DFT results

- Hg-doped GaAs (F-43m, 6.25% of Ga sites substituted, 1.4×10²¹ cm⁻³), periodic array of neutral dopants, at the undoped r2SCAN lattice, no spin-orbit coupling: r2SCAN (remark: not checked against measurements) cell volume times rms matrix element of the dopant potential between valence states separated by 0.78 Å⁻¹ and lying 0.29 eV from the band edge 120 eV Å³
- F-43m GaSb host with beryllium incorporated at 1.56% of the gallium lattice positions (2.7×10²⁰ cm⁻³), periodic array of neutral dopants, at the undoped r2SCAN+rVV10 lattice, no spin-orbit coupling: LAK on r2SCAN geometries (remark: not checked against measurements) cell volume times rms matrix element of the dopant potential between valence states separated by 0.45 Å⁻¹ and lying 0.22 eV from the band edge 26 eV Å³
- Sn-doped InAs (F-43m, 6.25% of As sites substituted, 1.1×10²¹ cm⁻³), periodic array of neutral dopants, at the undoped r2SCAN+rVV10 lattice, no spin-orbit coupling: r2SCAN (remark: not checked against measurements) cell volume times rms matrix element of the dopant potential between valence states separated by 0.73 Å⁻¹ and lying 0.26 eV from the band edge 190 eV Å³
- F-43m AlSb host with cadmium incorporated at 3.12% of the aluminum lattice positions (5.4×10²⁰ cm⁻³), periodic array of neutral dopants, at the undoped r2SCAN+rVV10 lattice, no spin-orbit coupling: r2SCAN (remark: not checked against measurements) cell volume times rms matrix element of the dopant potential between valence states separated by 0.51 Å⁻¹ and lying 0.21 eV from the band edge 95 eV Å³
- Ca-doped InP (F-43m, 6.25% of In sites substituted, 1.2×10²¹ cm⁻³), periodic array of neutral dopants, at the undoped r2SCAN+rVV10 lattice, no spin-orbit coupling: r2SCAN (remark: not checked against measurements) cell volume times rms matrix element of the dopant potential between valence states separated by 0.76 Å⁻¹ and lying 0.25 eV from the band edge 40 eV Å³